Computed values

At the HSE level, Au<sub>2</sub>NaRb<sub>3</sub>Sb<sub>2</sub> (space group Pm) shows a m<sub>e</sub>* of 0.31 m_e.
According to TASK, Hg<sub>4</sub>MgS<sub>4</sub>Te (space group I-4m2) has a m<sub>e</sub>* of 0.07 m_e.
At the r2SCAN+rVV10 level, C<sub>2</sub>N<sub>2</sub>O<sub>6</sub>S<sub>2</sub> (space group C2/c) (P = 1.5 GPa) shows a m<sub>e</sub>* of 3.33 m_e.
At the r²SCAN level, AuSr<sub>2</sub>LiO<sub>4</sub> (space group P4/mmm) shows a m<sub>e</sub>* of 1.09 m_e.
According to r2SCAN+D4, SOI2 (space group P21/m) has a m<sub>e</sub>* of 1.04 m_e.
At the GGA-PBEsol level, GaZnSiN<sub>3</sub> (space group Cc) shows a m<sub>e</sub>* of 0.28 m_e.
At the GGA-PBEsol level, Zn<sub>3</sub>PbSSe<sub>3</sub> (space group P3m1) (in the PbCd<sub>3</sub>SSe<sub>3</sub> lattice) shows a m<sub>e</sub>* of 0.18 m_e.
According to r²SCAN, ordered Mg<sub>0.5</sub>Zn<sub>0.5</sub>S (space group Pmc2<sub>1</sub>) (under uniaxial strain of -1.2% in the [010] direction) has a m<sub>e</sub>* of 0.24 m_e.
According to GGA-PBEsol, Ag<sub>2</sub>BaSiS<sub>3</sub>Se (space group Cmc2<sub>1</sub>) has a m<sub>e</sub>* of 0.20 m_e.
At the MVS level, GaAl2P2As (space group P3m1) shows a m<sub>e</sub>* of 0.36 m_e.
According to GGA-PBEsol, PbRaLi<sub>2</sub>Se<sub>4</sub> (space group I-42m) has a m<sub>e</sub>* of 0.37 m_e.
At the GGA-PBEsol level, ordered Ga<sub>0.625</sub>Al<sub>0.375</sub>As (space group R3m) shows a m<sub>e</sub>* of 0.05 m_e.
At the PBEsol+D3(BJ) level, SiSe<sub>2</sub> (space group P-3m1) shows a m<sub>e</sub>* of 0.33 m_e.
According to HSE06+D3(BJ), GeGaBiSe (space group P3m1) has a m<sub>e</sub>* of 0.38 m_e.
According to HSE06+D3, N<sub>2</sub>O (space group Pnma) (remark: doubtful: the differences between the cells may be largely numerical noise or rounding) has a m<sub>e</sub>* of 1.62 m_e.
At the GGA-PBEsol level, Bi<sub>2</sub>Sr<sub>2</sub>O<sub>7</sub> (space group C2/m) (in the Sr<sub>2</sub>V<sub>2</sub>O<sub>7</sub> lattice) shows a m<sub>e</sub>* of 0.31 m_e.
At the r²SCAN level, HgCdCu<sub>4</sub>Cl<sub>8</sub> (space group Amm2) (in the Cu<sub>4</sub>CdHgBr<sub>8</sub> lattice) shows a m<sub>e</sub>* of 0.32 m_e.
According to HSE06+D3(BJ), C<sub>2</sub>N<sub>2</sub>S<sub>2</sub>Se (space group Pnma) (P = 1.5 GPa) has a m<sub>e</sub>* of 0.72 m_e.
At the GGA-PBEsol level, Zn<sub>2</sub>Pb<sub>2</sub>STe<sub>3</sub> (space group R3m) shows a m<sub>e</sub>* of 0.39 m_e.
At the GGA-PBEsol level, In<sub>3</sub>ScS<sub>6</sub> (space group R-3) (under biaxial strain of -1% in the (10-10) plane) shows a m<sub>e</sub>* of 0.15 m_e.
At the GGA-PBEsol level, Hg<sub>4</sub>PbMg<sub>2</sub>S<sub>7</sub> (space group R3m) (remark: doubtful: the gap is so narrow that the bands may be inverted) shows a m<sub>e</sub>* of 0.07 m_e.
At the rVV10 level, CO<sub>2</sub>-III shows a m<sub>e</sub>* of 0.71 m_e.
According to EV93, MgBe4SSe4 (space group R3m) (+1% biaxial strain in the (10-10) plane) has a m<sub>e</sub>* of 0.43 m_e.
At the AM05 level, Zn<sub>5</sub>MgS<sub>6</sub> (space group C222) (under uniaxial strain of -1% in the [001] direction) shows a m<sub>e</sub>* of 0.18 m_e.
According to r²SCAN, Al<sub>4</sub>CO<sub>4</sub> (space group Cmc2<sub>1</sub>) (applied [010]–[100] shear of +2.25%) has a m<sub>e</sub>* of 0.39 m_e.
At the GGA-PBEsol level, Rb<sub>4</sub>HClBr<sub>2</sub> (space group P2/m) (remark: doubtful) shows a m<sub>e</sub>* of 0.85 m_e.
According to HSE06+D3, CFN (space group Pmmn) (P = 1.5 GPa) has a m<sub>e</sub>* of 0.67 m_e.
According to GGA-PBEsol, Ta<sub>2</sub>Mg<sub>2</sub>SrO<sub>8</sub> (space group R3m) has a m<sub>e</sub>* of 0.48 m_e.
At the HSE level, CrBrI2 (space group Cmcm) (remark: not the ground state) shows a m<sub>e</sub>* of 0.62 m_e.
According to r²SCAN, GaSe<sub>2</sub> (space group P1) (under uniaxial strain of +0.8% in the [100] direction) has a m<sub>e</sub>* of 0.24 m_e.
At the r2SCAN+D3(BJ) level, C<sub>34</sub>H<sub>44</sub> (space group P-1) (P = 4.5 GPa) shows a m<sub>e</sub>* of 1.92 m_e.
At the r²SCAN level, SnMg<sub>2</sub>S<sub>2</sub>Te (space group P3m1) shows a m<sub>e</sub>* of 0.44 m_e.